{"compound": "2H-PbI₂", "system": "substitutional Ga on the Pb site, under -0.75% of biaxial strain in the (0001) plane, 1 in 9", "method": "PBEsol+D3(BJ)", "total spin magnetic moment of the cell [Bohr magnetons]": 0.942, "maximum atom-resolved spin moment [Bohr magnetons]": 0.293}
{"compound": "rhombohedral GaAl₃PAs₃", "space_group": "R3m", "system": "neutral Al antisite on the P site, 32-atom cell", "method": "PBE", "remark": "doubtful: the moment doesn't fit the electron count, so bands are partly filled on this k-mesh", "total spin magnetic moment of the cell [Bohr magnetons]": 1.556, "maximum atom-resolved spin moment [Bohr magnetons]": 0.123}
{"compound": "tausonite (SrTiO₃)", "system": "substitutional La on the Sr site, 1 in 8", "method": "PBEsol+U", "remark": "doubtful", "total spin magnetic moment of the cell [Bohr magnetons]": 0.185, "maximum atom-resolved spin moment [Bohr magnetons]": 0.025}
{"compound": "Y2GeSiO7", "space_group": "Cm", "system": "N substituting for O (site 1 of 5), 1 in 21", "method": "r2SCAN+rVV10", "total spin magnetic moment of the cell [Bohr magnetons]": 1, "maximum atom-resolved spin moment [Bohr magnetons]": 0.584}